DFT results

| compound | symmetry | theory | result |
|---|---|---|---|
| CdB2TiO6 | R-3 | DFT-HSE06 | cell volume per atom 10.1 Å3/atom |
| Y4GaSi3 | Cm | DFT-HSE06 | electronic density of states near the Fermi level (within about 0.2 eV) 0.454 states/eV per atom |